Computed values

Crystal, Symmetry, System, Theory, Result
YAlO2S, "P4mm, no. 99", -1.2% biaxial strain in the (001) plane, TASK, theoretical minimum direct band gap 5.183 eV
AuNa2AsS4, "Pmn21, no. 31", on the lattice of AgNa2AsS4, r²SCAN, reciprocal of the direction-averaged inverse hole effective mass 1.182 m_0